r²SCAN predicts that an In atom (with a share of the trapped electrons; neighbours O at 2.09, 2.10, 2.30 and 2.31 Å; nearest metal In at 2.74 Å; 2.71 Å from the defect) at interstitial H (charge -1; as a hydroxyl; nearest metals Zn at 2.5 Å, In at 2.7 Å, In at 2.7 Å, Zn at 3.1 Å and In at 3.3 Å) in reduced-density amorphous InGaZnO4 (ρ = 5.24 g cm⁻³) (remark: not checked against measurements; a learned potential made the glass; it may ionize in a larger cell; metals trap two of the electrons, and in HSE06 such forms are almost never as stable as charge +1; includes a lasting rearrangement of the glass; without the cell's charged background, about 0.2 eV higher per unit of positive charge; with the core hole its sign may differ) has an In 1s binding energy shift in the initial-state approximation, relative to the In mean in the pristine film of -0.33 eV and an In 1s binding energy shift in the initial-state approximation, relative to the same atom without the defect of -0.12 eV.